Computed values

## V3Se4 in C2/m, at 300 K
r2SCAN results
a-axis phonon thermal conductivity κ_ph: 6.5 W/mK
LTC along the b-axis: 8.5 W/mK
c-axis lattice thermal conductivity: 6.5 W/mK

## CaCu5-type YFe₅
r2SCAN results
remark: In frozen waves, with the same functional and other k-points, the mode nearest to the one at 67 cm⁻¹ lies at 81, so that frequency is doubtful
pressure shift rate of the highest-frequency vibrational mode: 4.9 cm-1/GPa
Grüneisen constant of the highest-frequency vibration: 1.87
min. Grüneisen γ (modes ≥ 50 cm-1): -0.1
bulk modulus: 118 GPa